Task: estimate the r²SCAN on r²SCAN+rVV10 geometries result for a free-standing (0001) film of hexagonal La2O3, space group P-3m1, 6 cation layers thick (indexed on a 3.9 × 3.9 × 6.1 Å cell, 2×2 cell, bare, doped with 1 Si for La and 1 N for O per 53 Å² cell, dopants in the outermost cation layer) (remark: not checked against measurements; includes a lasting rearrangement of the host).
Answer: solution energy (taking up α-cristobalite and NH3 and giving off hexagonal La2O3 and H2O) 1.736 eV per Si and change in vacuum-level offset upon doping (face nearer the dopants minus far face) -0.46 eV

Task: estimate the one-shot HSE06 on r²SCAN+rVV10 orbitals and geometries result for a free-standing (001) film of 6 cation layers cut from antipolar orthorhombic (Pbca) HfO2 (indexed on a 10.0 × 5.2 × 5.0 Å cell, bare, doped with 1 Si for Hf per 52 Å² cell, dopants in the outermost cation layer) (remark: not checked against measurements).
Answer: solution energy with α-cristobalite consumed and monoclinic HfO2 released -0.031 eV per Si